Calculated properties

- wurtzite AlN, (Li<sub>Al</sub> + B<sub>Al</sub>) complex, charge -1, spin 1/2, about C1 symmetry, nucleus: B with 4 N at 1.60 to 1.67 Å, part of the defect, 1.6 Å from the atom with the most spin: DFT-HSE06 quadrupole coupling eQVzz/h of ¹¹B 0.33 MHz, field-gradient asymmetry η 0.41, net spin on the atom (in its Voronoi cell) -0.013 electrons, net s spin on the atom (in its PAW sphere) -0.005 electrons, net p spin on the atom (in its PAW sphere) -0.015 electrons
- polar orthorhombic (Pca21) Hf0.5Zr0.5O2 with Er on 6.25% of the cation sites and compensating vacancies on 1.56% of the O sites, (001) film at +2% biaxial strain, one quasi-random Hf15Zr15Er2O63 cell, uniform polarization reversal with oxygen crossing the cation planes, through Pbcm: r2SCAN+rVV10 mean travel of the anions relative to the cations 0.732 Å, effective charge of an anion over its travel -2.08 e
- gaseous RhCp(OH2), name: aqua(cyclopentadienyl)rhodium: G0W0@ωB97X-D3(BJ)//ωB97X-D3(BJ) (remark: not checked against measurements) binding energy of occupied level 1 (counted from the highest, with levels of like energy grouped) 6.2 eV, binding energy of occupied level 2 (counted from the highest, with levels of like energy grouped) 6.9 eV, binding energy of occupied level 3 (counted from the highest, with levels of like energy grouped) 7.4 eV, binding energy of occupied level 4 (counted from the highest, with levels of like energy grouped) 7.8 eV, binding energy of occupied level 5 (counted from the highest, with levels of like energy grouped) 8.0 eV, binding energy of occupied level 6 (counted from the highest, with levels of like energy grouped) 8.7 eV
- F/a-HfO<sub>2</sub> at 6.7 F atoms nm⁻², surface F atom (bonded to Si of the adsorbate; 1.9 Å below the adsorbate-free surface's top heavy atom) beside reacted Si2Cl6 (split into Cl5FSi2 (with F from the slab, on Hf) and Cl (on Hf)), at a coverage of 0.84/nm²: r2SCAN ΔSCF on r2SCAN+rVV10 geometries (remark: its lab check passed, but had no case like this; one small patch, and a learned potential made the glass; the surface is metastable, as it has a lower form; other products may be lower) core-level F 1s binding energy (from the vacuum level of the adsorbate-free surface, calibrated to one measured line) 692.99 eV
- c-Si, (Te<sub>Si</sub> + Pt<sub>Si</sub>) complex, spin state with total moment 0 μB for defect charge +2 and 1 μB for defect charge +1: DFT-HSE06 transition level above valence band (+2/+1) 0.25 eV, transition level below conduction band (+2/+1) 0.89 eV
- α-quartz SiO2 (P3221), Hf on Si's site next to Zr on Si's site, charge -1, spin 1/2, about C1 symmetry, nucleus: O with 1 Si at 1.59 Å and 1 Zr at 1.97 Å, 1.97 Å from the atom with the most spin: PBEsol on HSE06 geometries (remark: a lower, rearranged state exists) isotropic ¹⁷O hyperfine coupling a -12.2 MHz, axial ¹⁷O hyperfine coupling b (A∥ = a + 2b) -2.09 MHz, quadrupole coupling eQVzz/h of ¹⁷O -2.42 MHz, net spin on the atom (in its Voronoi cell) 0.022 electrons
- bare In0.5Ga0.5As(110), reacted SiH2Cl2 (split into ClH2Si (on As) and Cl (on Ga)), coverage 0.69 per nm²: r2SCAN on r2SCAN+rVV10 geometries (remark: the alloy is an ordered stand-in; other products may be lower) shift of the vacuum level by the adsorbate (relative to the adsorbate-free surface) 0.14 eV
- Ti2AlC (P63/mmc), MAX-phase structure, in tension along [2-1-10], other stresses relaxed: DFT-PBEsol true tensile stress (at 15% tensile strain) 29.4 GPa, true tensile stress (at 17.5% tensile strain) 31.5 GPa, true tensile stress (at 19.1% tensile strain) 31.8 GPa, true tensile stress (at 20% tensile strain) 31.9 GPa, true tensile stress (at 21.2% tensile strain) 31.1 GPa, true tensile stress (at 22.5% tensile strain) 25.6 GPa
- wurtzite GaN, (V<sub>Ga</sub> + Be<sub>Ga</sub>) complex, μ<sub>tot</sub>(q = +1) = 1 μB, μ<sub>tot</sub>(q = 0) = 0 μB, q = 0 in a metastable atomic configuration: HISS (remark: the same atoms are lower as another defect; such values missed their lab check) vertical emission energy if radiative (electron capture at charge +1) 1.10 eV, vertical photoionization energy (electron release from charge 0) 2.65 eV, vertical emission energy if radiative (hole capture at charge 0) 1.41 eV, vertical photoionization energy (hole release from charge +1) 2.96 eV
- clean Rh(111), ordered monolayer of the thiol C11H25NS (R-SH → RS* + ½ H2, R = 11-aminoundecyl), surface density 5.36 molecules per nm², 1 in each cell: BEEF-vdW on rev-vdW-DF2 geometries (remark: this kind of calculation missed its lab check; such changes were mostly too negative) change in work function on coating -2.01 eV
- a 4-atom Zn cluster on bare wurtzite ZnO(10-10), unreacted with the surface: r2SCAN+rVV10 (remark: this method missed its lab check; the flat form isn't level) energy of the heaped or upright form less the flat-lying form -0.30 eV
- gaseous SiHEt2, name: diethylhydridosilicon: binary-encounter-Bethe (BEB) theory on Hartree-Fock orbitals with an ωB97M-V threshold (remark: this method missed its lab check) peak total electron-impact ionization cross section 15.0 Å²
- aluminum antimonide (AlSb) (F-43m, cubic), Ga on Al's site at the Sb core of the 30° Shockley partial, Burgers vector 1/6⟨112⟩, line along ⟨110⟩, glide plane (111), core structure: glide set, with its core atoms paired along the line, one defect per 17.5 Å of line: DFT-r2SCAN distance from Ga to its nearest atom (at the core, charge 0) 2.62 Å, Löwdin charge of Ga (at the core, charge 0) -0.18 e, distance of its best site from the core's centre (charge 0) 3.7 Å, excess Voronoi volume of its best site in the clean core (charge 0) -0.3 %
- clean Ta(110), Cl atom (bonded to 3 Ta of the surface; one of 3 alike) of reacted SiCl4 (split into ClSi (on Ta) and 3 × Cl (on Ta)), at a coverage of 0.81/nm²: RPBE ΔSCF on r2SCAN+rVV10 geometries (remark: its lab check passed, but had no case like this; other products may be lower) core-level Cl 2p3/2 binding energy (from the Fermi level, calibrated to one measured line) 199.67 eV
- surface-fluorinated β-Ga<sub>2</sub>O<sub>3</sub>(010), 11.6 F nm⁻², ligand transfer F* + Si(CH3)3(NMe2) → NMe2* + SiF(CH3)3, which hands NMe2 to a top Ga atom (originally bonded to 3 F and 2 O), lateral cell area of 1.37 nm²: rev-vdW-DF2//r2SCAN+rVV10 (remark: not checked against measurements; includes a rearrangement after desorption; the surface is metastable, as it has a lower form) desorption energy of the gaseous product -0.61 eV
- (10-10)-oriented β-Si<sub>3</sub>N<sub>4</sub> covered by NH<sub>2</sub> and NH species at respective areal densities of 4.5 and 4.5 per nm², etch step (*N)2SiF2 + HCl(g) → (*N)SiClF2 + *NH (HCl breaking the Si-N back bond; once the site has reacted with 1 HF), periodic slab with a lateral area of 1.32 nm²: HSE06-D3(BJ)//r2SCAN+rVV10 (remark: the saddle covers only a later part of the step) calculated gap of the thin slab with its surface states (at the transition state) 4.28 eV
- amorphous oxide of In and Zn in the atomic ratio 5:1, O atom (bonded to 4 In at 2.10 to 2.18 Å), quenched structure 5, no defects: DFT-r2SCAN (remark: such values missed their lab check; a learned potential made the glass) quadrupole coupling C_Q of ¹⁷O -2.20 MHz, field-gradient asymmetry η 0.79
- a-In–Ga–Zn–O with cation ratio In:Ga:Zn = 2:1:3, O atom (bonded to 1 Ga and 3 Zn; 2.76 Å from the defect) at an O vacancy holding one H (charge -1; as H on metal; the missing O was bonded to 2 In and 1 Ga; nearest metals Ga at 2.0 Å, In at 2.4 Å, In at 2.4 Å, Zn at 3.1 Å and Ga at 3.1 Å): HSE06 on r2SCAN geometries (remark: such values missed their lab check; a learned potential made the glass; it may ionize in a larger cell; metals trap two of the electrons, and in HSE06 such forms are almost never as stable as charge +1; includes a lasting rearrangement of the glass) quadrupole coupling C_Q of ¹⁷O -2.99 MHz
- AlCl3–Cl bond-breaking step AlCl4* → AlCl3* + Cl* on Al-terminated D023-ZrAl3(110): harmonic transition-state theory on RPBE//rev-vdW-DF2 (remark: no saddle was found on the path) log10 of the forward rate constant in s⁻¹ (200 °C) 13.0, log10 of the forward rate constant in s⁻¹ (300 °C) 13.1, log10 of the forward rate constant in s⁻¹ (400 °C) 13.1, log10 of the backward rate constant in s⁻¹ (300 °C, per site at unit coverages) 7.7
- a-In–Ga–Zn–O with cation ratio In:Ga:Zn = 1:3:6, O atom (neighbours Ga at 1.86 Å (which has 4 O), Ga at 1.89 Å (4 O), In at 2.17 Å (7 O); 3.36 Å from the defect) at an O vacancy (charge +2; the missing O was bonded to 1 Ga and 2 Zn; nearest metals Zn at 2.3 Å, Zn at 2.4 Å, Zn at 2.9 Å, Ga at 3.0 Å and Ga at 3.1 Å), spectral broadening 1 eV, measured ZnO peak used as the energy calibration standard: LAK with a full core hole on r2SCAN geometries (remark: not checked against measurements; a learned potential made the glass; includes a lasting rearrangement of the glass) peak cross-section of the O K-edge absorption (1st of 3 peaks) 1.44 Mb, peak cross-section of the O K-edge absorption (2nd of 3 peaks) 0.88 Mb, peak cross-section of the O K-edge absorption (3rd of 3 peaks) 0.39 Mb
- Ge dangling bond backed by Si_2Ge, with added F, in the interface region of SiO<sub>2</sub> on a strain-relaxed Si<sub>0.5</sub>Ge<sub>0.5</sub>(001) substrate, within Si<sub>0.5</sub>Ge<sub>0.5</sub>, 0.5 Å from interface no. 2: TASK (remark: one site in one model; shallow levels aren't counted; a lower structure may be missing) stable charge across the gap of Si0.5Ge0.5 0.00 e
- anatase-phase TiO<sub>2</sub> in which 1 In and 1 Sb replace Ti atoms in a cell of 16 formula units, lowest-energy configuration found, zero stress, space group P1, axes of the ideal anatase cell with a ≤ b: r2SCAN+rVV10 (remark: not checked against measurements; functionals disagree on whether it's polar; includes local shifts around the defects) mean polar displacement of Ti along a 0.005 Å, mean polar displacement of Ti along b 0.003 Å, mean polar displacement of Ti along c 0.002 Å
- Hf<sub>0.5</sub>Zr<sub>0.5</sub>O<sub>2</sub> (polar orthorhombic, No. 29) doped with Y on 6.25% of cation sites and H on 3.12% of anion sites, zero external stress, random alloy modelled by one Hf<sub>15</sub>Zr<sub>15</sub>Y<sub>2</sub>O<sub>62</sub>H<sub>2</sub> SQS: DFT-r2SCAN mean static permittivity (at fixed strain) 23.4, static permittivity along the long axis a (at fixed strain) 20.1, static permittivity along b (at fixed strain) 24.8, static permittivity along the polar axis c (at fixed strain) 25.2
- cubic BAs (F-43m, cubic), K<sub>i</sub>: DFT-r2SCAN (remark: this charge state isn't settled) distance from the K atom to its nearest neighbour, As (charge -1) 2.43 Å
- cubic Y2O3 (Ia-3), Al on Y's site next to N on O's site, charge -1, on the Y site with 6 O at 2.25 to 2.33 Å, atom: Al with 3 O at 1.87 to 1.94 Å and 1 N at 1.91 Å, part of the defect: HSE06 ΔSCF on r2SCAN geometries (remark: such values missed their lab check, which had only other elements) core-level Al 2p binding-energy shift (relative to Al on Y's site at charge 0) -0.90 eV
- parallel bilayer of H-WTe2 on GaS sliding from AbbA BcB to AbbA CaC stacking, anion positions in capital letters, lowest plane first, strained to remove the lattice mismatch: r2SCAN+rVV10 (remark: not checked against measurements; the shear stress is rough) peak interlayer shear stress (out of AbbA CaC stacking) 399 MPa
- interstitial H near the interface of Si3N4 on the polar faces of GaN, 2.7 Å into the amorphous Si3N4 from interface 1, the Ga face, (0001), of GaN against Si3N4, bonded to 1 N at charge +2, bonded to 1 Si at charge -1: DFT-HSE06 (remark: one site in one model; its depth differs with its charge) net spin moment (charge state -1) 0.00 μB, length of the H atom's shortest bond, to Si (charge state -1) 1.424 Å, intrinsic atomic orbital (IAO) charge of the H atom (charge state -1) -0.08 e
- monoclinic ZrO<sub>2</sub>, Ni<sub>Zr</sub>, μ<sub>tot</sub>(q = +2) = 2 μB, μ<sub>tot</sub>(q = +1) = 1 μB, q = +1 in a metastable atomic configuration: DFT-HSE06 (remark: the same atoms are lower as another defect) mass-weighted displacement ΔQ between the charge states (+2/+1) 2.37 amu^½ Å, largest displacement of an atom between the charge states (+2/+1) 0.16 Å
- amorphous oxide of In and Ga in the atomic ratio 1:5, O atom (bonded to 2 In and 1 Ga; 2.44 Å from the defect) at an O vacancy (charge +2; the missing O was bonded to 1 In and 2 Ga; nearest metals In at 1.9 Å, Ga at 2.0 Å, Ga at 2.6 Å, Ga at 2.7 Å and In at 3.3 Å): DFT-r2SCAN (remark: not checked against measurements; a learned potential made the glass; includes a lasting rearrangement of the glass; without the cell's charged background, about 0.2 eV higher per unit of positive charge; with the core hole its sign may differ) initial-state O 1s binding-energy shift (relative to its element's mean in the defect-free film) -0.33 eV, initial-state O 1s binding-energy shift (relative to the same atom without the defect) 0.06 eV
- ordered Hf<sub>0.5</sub>Zr<sub>0.5</sub>O<sub>2</sub> (Pc, monoclinic), (V<sub>O</sub> + Al<sub>Zr</sub>) complex, polar orthorhombic phase, Hf and Zr in alternate (001) planes, charge 0, spin 1/2, on the O site with 2 Hf and 2 Zr at a mean 2.19 Å, about C1 symmetry, nucleus: O with 2 Hf at 2.04 to 2.17 Å and 1 Zr at 2.11 Å, 3.5 Å from the atom with the most spin: r2SCAN on HSE06 geometries (remark: in a test radical the isotropic part was over 25% off the all-electron value) isotropic ¹⁷O hyperfine coupling a -6.90 MHz, axial ¹⁷O hyperfine coupling b (A∥ = a + 2b) -2.40 MHz
- amorphous Al<sub>2</sub>O<sub>3</sub>/amorphous InGaZn<sub>4</sub>O<sub>7</sub> heterostructure, added O atom (bonded to 1 O at 1.46 Å and 1 Al at 1.80 Å with an angle of 105°; 0.3 Å into the amorphous Al2O3 from the interface) at interstitial O (charge 0; 0.3 Å into the amorphous Al2O3 from the interface) in a stack: HSE06 ΔSCF (remark: atoms' shifts narrowly missed their lab check; one small model of the interface) core-level O 1s binding-energy shift (relative to the mean line inside the amorphous Al2O3 without the defect) 1.57 eV
- reaction Ti(N(CH3)2)2Cl2* → Ti(N(CH3)2)2Cl* + Cl* on Al-terminated Al3Ti(110) precovered with 8.6 C per nm², simulation cell of 1.4 nm² in the surface plane: RPBE//rev-vdW-DF2 (remark: the layer has a lower arrangement that the search missed; the barrier may be too high, as the path starts above the reactants' lowest state; the surface itself rearranges; counts from the reactant's rearranged layer; may include a further rebuilding of the surface; the barrier may be too low, as DFT didn't follow the whole path) energy of the transition state relative to the gas-phase reactant -1.24 eV, energy of the transition state less that on the clean surface, both relative to the gas -1.47 eV